DFT results

| compound | symmetry | case | method | remark | result |
|---|---|---|---|---|---|
| NpIr2Si2 | P4/nmm, tetragonal | - | GGA-PBEsol | not the ground state | density of states within about 0.2 eV of the Fermi energy 1.864 states/eV per atom; degree of spin polarisation around EF 74.59 %; highest spin magnetic moment among all atomic sites 3.306 Bohr magnetons |
| NiAl2S4 | C2/m, monoclinic | - | HISS | - | net magnetization 0.00 Bohr magnetons per atom |
| filled skutterudite LaOs4As12 | - | at a pressure of 9 GPa | PET-OMAD-S (machine-learned potential) | - | atomic volume 17.3 Å3/atom |
| Pt10PbGe | Pmmm, orthorhombic | - | r²SCAN | - | atomic volume 15.9 Å3/atom |
| WNi2Si3 | Pmc2_1, orthorhombic | ε_biax = +1.5% in the (100) plane | HSE | - | density of states within about 0.4 eV of the Fermi energy 0.180 states/eV per atom |
| chalcopyrite AgInTe2 | - | ε_biax = +1% in the (100) plane | r²SCAN | - | energy relative to the unstrained structure 0.841 meV/atom; avg. in-plane stress (+ = tension) 0.400 GPa |
| Mg3BN3 | P4/mmm, tetragonal | ε_biax = +1% in the (001) plane | GGA-PBEsol | doubtful: the gap is so narrow that the bands may be crossed or inverted | calculated bandgap 0.06 eV |
| W6PtCu | P4/mmm, tetragonal | - | MACE-MPA-0 (machine-learned potential) | - | bulk modulus 276 GPa |